* Si(111), with one H on each top Si atom, etch step (*Si)SiHF2 + HF(g) + H2O(g) → *SiH + H2O(g) + SiHF3(g) (HF breaking the last Si-Si back bond, with H2O as the proton's relay), 1.15 nm² cell: rev-vdW-DF2//r2SCAN+rVV10 (remark: r2SCAN+rVV10 missed its lab check on barriers) Ea from the adsorbed state 1.06 eV, saddle-point energy relative to the separated reactants 0.30 eV, backward barrier from the adsorbed product state 1.91 eV
* methylated amorphous SiO2 (a model of SiOCH), with 2.8 Si-CH3 and 1.4 OH per nm², reaction HCOOH → CH2O2(CH3)* (in which the surface's Si-C bond parts, with what it took from the surface in brackets), 1.45 nm² cell: r2SCAN+rVV10 (remark: this method missed its lab check on barriers; one patch of a glass that a learned potential made; the slab may have a lower form) activation barrier relative to the adsorbed state 3.10 eV, ΔE‡ relative to the separated reactants 2.32 eV
* Si0.5Ge0.5(100), with OH on each dimer's Si and H on its Ge, on alternate sides of the row, reaction BuSH → SBu* + H* (by S-H scission, opening one of the surface's Si-Ge bonds; BuSH = butanethiol), 1.22 nm² cell: r2SCAN+rVV10 (remark: this method missed its lab check on barriers; one random arrangement of the alloy) activation barrier relative to the adsorbed state 1.24 eV, ΔE‡ relative to the separated reactants 0.56 eV
* β-Si3N4(0001) with 6.0 NH2 and 6.0 NH per nm², reaction N-H* + SiH3(NSi2H6) → N-SiH2(NSi2H6)* + H2 (first ligand exchange), 1.50 nm² cell: ωB97M-V//r2SCAN+rVV10 (remark: r2SCAN+rVV10 missed its lab check on barriers) Ea from the adsorbed state 1.46 eV, ΔETS with reactants at infinite separation as reference 0.91 eV, backward barrier from the adsorbed products 1.64 eV